First-principles data

Q: What does LDA give for the (110) facet of antifluorite Rb2O [Fm-3m] (14.2-Å-thick slab)?
A: The electron affinity is 0.6 eV.

Task: estimate the HSE12 result for the (11-20) surface of CuHfNS [R-3m] (3.6 Å film).
Answer: electron affinity 3.8 eV

Task: estimate the PBEsol result for the (100) facet of Cu2AlBSe4 [I-4] (8.1-Å-thick slab) (remark: doubtful: the cells may differ in a second way, such as a distortion that only some of them made, so their differences needn't come from the stated change).
Answer: electron affinity 4.3 eV

Task: estimate the HISS result for the (100) facet of Cu2NiAsS4 [I-42m] (10.4-Å-thick slab) (remark: doubtful).
Answer: electron affinity 5.4 eV

Task: estimate the HSE06 result for the (100) facet of MgAg2GeSe4 [I-4] (8.9-Å-thick slab).
Answer: electron affinity 4.4 eV

Task: estimate the LDA result for the (010) facet of CsBF4 [Pnma] (8.7-Å-thick slab).
Answer: electron affinity 1.7 eV

Q: What does r2SCAN give for the (110) facet of Sr2MgBi2 [Cmc21] (18.8-Å-thick slab)?
A: The electron affinity is 2.3 eV.

Q: What does r2SCAN give for the (11-20) facet of YInSe2 [R3m] (8.1-Å-thick slab)?
A: The electron affinity is 2.9 eV.

Task: estimate the MGGAC result for the (110) facet of ordered Rb0.5K0.5Au [Amm2] (10.0-Å-thick slab).
Answer: electron affinity 2.5 eV

Q: What does HISS give for a slab model of the (110) surface of Pb3SnSe4 (thickness ≈ 12 Å, indexed as {100} in the underlying cubic cell, Zn substituted for the outermost Sn)?
A: The electron affinity is 3.4 eV.

Q: What does HSE03 give for the (100) facet of ordered Mg0.4Cd0.6Te [C2] (10.2-Å-thick slab)?
A: The electron affinity is 3.9 eV.

Task: estimate the HSE06 result for the (010) facet of Mg6S5Se [C2/m] (16.6-Å-thick slab).
Answer: electron affinity 3.0 eV